When Zr2WMo3 [R-3m] is calculated with HSE06 hybrid DFT, the lowest zone-centre optic mode frequency (negative when imaginary) is 160.3 cm⁻¹.
When Cu$_2$CdSiSe$_4$ [I-42m] is calculated with PET-OMat-S+D3(BJ) (machine-learned potential), the lowest zone-centre optic mode frequency (negative when imaginary) is 33.93 cm⁻¹.
When InAl3Sb4 [P3m1] is calculated with r2SCAN meta-GGA, the lowest zone-centre optic mode frequency (negative when imaginary) is 34.63 cm⁻¹, the orientation-averaged phonon thermal conductivity at 300 K is 19.33 W m-1 K-1, the κ$_L$ perpendicular to c at 300 K is 23.14 W m-1 K-1, the κ$_L$,c(300 K) is 11.72 W m-1 K-1 and the average κ$_L$ at 300 K (isotopically pure) is 19.73 W m-1 K-1.
When GaAl$_3$N$_3$P [Amm2] is calculated with PET-OMat-S+D3(BJ) (machine-learned potential), the lowest zone-centre optic mode frequency (negative when imaginary) is 113.1 cm⁻¹.
We ran HSEsol on Co$_2$CuAl [Fm-3m] (remark: doubtful) and found that its lowest zone-centre optic mode frequency (negative when imaginary) is 187.0 cm⁻¹.
We ran optPBE-vdW on PtAu2Zn3 [P4/mmm] and found that its lowest zone-centre optic mode frequency (negative when imaginary) is 39.57 cm⁻¹.
We ran EAM (force field) on Ta$_5$Pt [C2/m] ((100) biaxial strain, ε$_∥$ = +1.5%, ε$_⊥$ = 0) and found that its lowest zone-centre optic mode frequency (negative when imaginary) is 72.45 cm⁻¹.
When Rb$_2$TaNbO$_6$ [R3m] is calculated with r2SCAN meta-GGA, the lowest zone-centre optic mode frequency (negative when imaginary) is 143.5 cm⁻¹.
When SrMgF$_4$ [I4$_1$/a] is calculated with HISS, the lowest zone-centre optic mode frequency (negative when imaginary) is 79.29 cm⁻¹.
We ran GGA-PBEsol on Mn3Ir [Pm-3m] and found that its lowest zone-centre optic mode frequency (negative when imaginary) is 175.7 cm⁻¹.
We ran r²SCAN+D3(BJ) on dehydroxylated pyrophyllite (Al$_2$Si$_4$O$_{11}$) (+1.5% uniaxial deformation along [010]) and found that its lowest zone-centre optic mode frequency (negative when imaginary) is 94.39 cm⁻¹.
We ran PET-OMat-S (machine-learned potential) on Ta$_2$Mo [P4/nmm] and found that its lowest zone-centre optic mode frequency (negative when imaginary) is 66.84 cm⁻¹.
When KCdSbCl$_6$ [P312] is calculated with optPBE-vdW, the lowest zone-centre optic mode frequency (negative when imaginary) is 22.93 cm⁻¹.
When O3-LiMoO$_2$ (under an applied pressure of 6 GPa) is calculated with DFT-LDA, the lowest zone-centre optic mode frequency (negative when imaginary) is 315.3 cm⁻¹.
We ran r2SCAN meta-GGA on TaPd [P4/nmm] (-3% biaxial strain in the (001) plane) and found that its lowest zone-centre optic mode frequency (negative when imaginary) is 131.1 cm⁻¹.
When LiGaSeS [I2$_1$2$_1$2$_1$] (biaxial ε$_∥$ = -0.75%, (001) plane) is calculated with CHGNet 0.3.0 (machine-learned potential), the lowest zone-centre optic mode frequency (negative when imaginary) is 54.56 cm⁻¹.